Simulation summary

[r2SCAN+rVV10] methylated amorphous SiO2 with 2.8 × 10¹⁴ Si-CH3/cm² and 1.4 × 10¹⁴ OH/cm² (SiOCH model), reaction O-H* + SiH2I2 → O-SiH2I* + HI, simulation cell cross-section 1.45 nm² (remark: one patch of a glass that a learned potential made; the slab may have a lower form): newly formed Si-O bond length in the product = 1.62 angstrom